Crystal	System	Theory	Remark	C 1s binding energy shift relative to C bonded to 3 H and N in gas-phase TEMAZ [eV]
α-cristobalite SiO2(101) surface with 4.9 single silanol groups per nm²	C atom (in C12H34N4Zr; bonded to 3 H and N; C-N 1.45 Å) of reacted Zr(NEtMe)4 (turned into C12H34N4Zr (with H2 from the slab, on O)), coverage 0.61 per nm²	HSE06 ΔSCF on r2SCAN+rVV10 geometries	not checked against measurements; other products may be lower	1.22